Task: estimate the r2SCAN on r2SCAN+rVV10 geometries result for the reaction W-O + HCl → W-Cl + H-O of one molecule with one W-O bond in amorphous-phase WO₃ (at a typical W–O–W linkage of 109°, breaking bond 1.93 Å, target W bonded to 6 O, leaving O to 2 W) (remark: not checked against measurements; a learned potential made the glass; its cells are open ones, with large voids; the search is unsure in glasses with a metal).
Answer: pre-reactive complex energy relative to the separated reactants (free molecule and empty glass) -0.24 eV

Task: estimate the PBE0-D3(BJ) on r2SCAN+rVV10 geometries result for the reaction Si-N + CH3OH → Si-OCH3 + H-N of one molecule with one Si-N bond in Si₄₀O₄₀N₁₈C₁₀H₁₄ model of amorphous SiOCN with 11 at.% hydrogen (one site picked for a low product, d(Si–N) = 1.75 Å, CN(attacked Si) = 2 O + 2 N, CN(leaving N) = 3 Si, ∠Si–N–Si = 125° and 126° to this bond) (remark: not checked against measurements; the glass is a bond-switching model).
Answer: pre-reactive complex energy relative to the separated reactants (free molecule and empty glass) -0.77 eV

Q: What does r2SCAN on r2SCAN+rVV10 geometries give for the reaction Zn-O + H2 → Zn-H + H-O of one molecule with one Zn-O bond in amorphous-phase ZnSnO₃ (for one 1.99 Å bond chosen as representative, with 4 O around the Zn under attack and 4 Zn around the leaving O, at 90°, 109° and 113° to the bond) (remark: not checked against measurements; a learned potential made the glass; the search is unsure in glasses with a metal)?
A: The pre-reactive complex energy relative to the separated reactants (free molecule and empty glass) is 1.27 eV.